First-principles data

Crystal, Space group, System, Method, Remark, Result
Ga₂Ru₃La₅, "I2₁3, #199", "neutral lanthanum monovacancy (V_La) (16-fold site), cell size N_atoms = 40", optPBE-vdW, -, theoretical gap between filled and empty levels 0.000 eV
BiYMg₂O₆, "R3, #146", "neutral yttrium monovacancy (V_Y), cell size N_atoms = 40", DD-r2SCANH, -, theoretical gap between filled and empty levels 3.395 eV; net spin moment of the cell 3 μB; largest spin moment on one atom 0.719 μB
CdPb₃SeTe₃, "Pmmm, #47", -, mBEEF, -, theoretical gap between filled and empty levels 0.000 eV
InCa₃Na₃P₄, "P6₃mc, #186", "substitutional tin impurity at the indium site (Sn_In), 1/4 substitution", HSE06, -, theoretical gap between filled and empty levels 0.000 eV
GaIn₆As₂Sb₅, "Cm, #8", -, AM05, -, theoretical gap between filled and empty levels 0.000 eV
Al₃P₂As, "P3m1, #156", "substitutional silicon impurity at the arsenic site (Si_As), 1/4 substitution", HSE06, -, theoretical gap between filled and empty levels 0.000 eV
Sn₂MnO₂Cl₂, -, "substitutional sulfur impurity at the chlorine site (S_Cl) in a sheet, 1/10 substitution", HSE06, not the ground state, theoretical gap between filled and empty levels 0.645 eV; net spin moment of the cell 24 μB; largest spin moment on one atom 4.559 μB
SnZrS₂Se₂, "C2/m, #12", "substitutional bismuth impurity at the selenium site (Bi_Se) (next to 1 Sn and 2 Zr), 1/8 substitution", HSE06+D3(BJ), -, theoretical gap between filled and empty levels 0.000 eV
Y3MnAlPS6, P1, close pair, GGA-PBEsol, not the ground state, theoretical gap between filled and empty levels 0.000 eV
SnPbSeTe, "P2/m, #10", -, HSE06, -, theoretical gap between filled and empty levels 0.147 eV
stannite-type SnCdCu₂Te₄, -, -, HSE06, -, theoretical gap between filled and empty levels 0.749 eV
In₄N₃As, "P3m1, #156", "neutral nitrogen monovacancy (V_N) (site 1 of 3), cell size N_atoms = 32", vdW-DF3-opt2, -, theoretical gap between filled and empty levels 0.000 eV
ordered Sn₀.₂₅Si₀.₂₅Ge₀.₅, "Amm2, #38", "neutral tin monovacancy (V_Sn) (next to 4 Ge), cell size N_atoms = 32", r2SCAN+SOC, "doubtful: the cell, or its vacuum, may be too small for this result", theoretical gap between filled and empty levels 0.000 eV
Pb₄SSe₂Te, "Cmmm, #65", "neutral lead antisite on the tellurium site (Pb_Te), cell size N_atoms = 32", HSE06, -, theoretical gap between filled and empty levels 0.000 eV; net spin moment of the cell 2 μB; largest spin moment on one atom 0.581 μB
Mg₂Si, "Fm3̄m, #225", "substitutional lead impurity at the magnesium site (Pb_Mg), 1/16 substitution", HSE06, -, theoretical gap between filled and empty levels 0.000 eV
rhombohedral FeBiO₃, -, "substitutional silver impurity at the bismuth site (Ag_Bi), 1/6 substitution", HSE12, -, theoretical gap between filled and empty levels 1.328 eV; net spin moment of the cell 0.000 μB; largest spin moment on one atom 4.140 μB
InSc₅N₆, "Pmmm, #47", "neutral nitrogen monovacancy (V_N) (site 2 of 4), cell size N_atoms = 24", LDA, -, theoretical gap between filled and empty levels 0.000 eV
In7PAs4Sb2, R3m, "neutral Sb vacancy (site 1 of 2), 42-atom cell", OFR2, -, theoretical gap between filled and empty levels 0.000 eV
Cs2IrF2Br4, C2/m, "Al substituting for Ir, 1 in 4", HISS, -, theoretical gap between filled and empty levels 0.909 eV; net spin moment of the cell 4 μB; largest spin moment on one atom 1.121 μB
ordered In₀.₈₇₅Ga₀.₁₂₅As, "P2, #3", "substitutional germanium impurity at the arsenic site (Ge_As) (site 4 of 4), 1/16 substitution", MS0, -, theoretical gap between filled and empty levels 0.000 eV
Ga3B2As5, Imm2, "neutral As vacancy (next to 2 B and 2 Ga), 50-atom cell", mBEEF, -, theoretical gap between filled and empty levels 0.000 eV
MgGeP2, I-42d, "Pt substituting for Mg, 1 in 8", HSE06, -, theoretical gap between filled and empty levels 0.798 eV
In₃Sc₂YN₆, "Pmmm, #47", "substitutional carbon impurity at the nitrogen site (C_N) (next to 2 In and 4 Sc), 1/12 substitution", GGA-PBEsol, -, theoretical gap between filled and empty levels 0.000 eV
ordered Si₀.₅Ge₀.₅, "P4̄m2, #115", "substitutional carbon impurity at the germanium site (C_Ge) (next to 2 Ge and 2 Si), 1/32 substitution", GFN1-xTB (tight binding), -, theoretical gap between filled and empty levels 0.088 eV
In₇P₃As₃Sb, "Imm2, #44", "substitutional sulfur impurity at the phosphorus site (S_P) (site 2 of 3), 1/6 substitution", r²SCAN, -, theoretical gap between filled and empty levels 0.000 eV
RhZrAs, "F4̄3m, #216", "neutral zirconium antisite on the rhodium site (Zr_Rh), cell size N_atoms = 24", RS-DDH, "doubtful: the moment doesn't fit the electron count, so bands are partly filled on this k-mesh", theoretical gap between filled and empty levels 0.000 eV; net spin moment of the cell 2.5 μB; largest spin moment on one atom 0.588 μB
SnSrO₃, "C222₁, #20", "neutral strontium monovacancy (V_Sr) (5-fold site), cell size N_atoms = 40", HSE06, -, theoretical gap between filled and empty levels 2.297 eV; net spin moment of the cell 2 μB; largest spin moment on one atom 0.558 μB
Bi₂Si₃O₉, "P6₃/m, #176", "substitutional ruthenium impurity at the silicon site (Ru_Si), 1/6 substitution", LDA, -, theoretical gap between filled and empty levels 0.971 eV
MnZnAc₂O₆, "C2/m, #12", "neutral fluorine in an interstitial position (Fᵢ), cell size N_atoms = 30", HSE06, -, theoretical gap between filled and empty levels 1.962 eV; net spin moment of the cell 8 μB; largest spin moment on one atom 2.727 μB
HfSeTe, "I4̄m2, #119", "substitutional arsenic impurity at the selenium site (As_Se), 1/8 substitution", HSE06, doubtful: the cell isn't fully relaxed, theoretical gap between filled and empty levels 0.000 eV
Mn₂InBiO₆, "R3, #146", "substitutional magnesium impurity at the manganese site (Mg_Mn) (site 1 of 2), 1/8 substitution", HSE06, -, theoretical gap between filled and empty levels 0.000 eV; net spin moment of the cell 27 μB; largest spin moment on one atom 4.350 μB
Fe3Sn7, Im-3m, "neutral B interstitial, 40-atom cell", r2SCAN+rVV10, -, theoretical gap between filled and empty levels 0.000 eV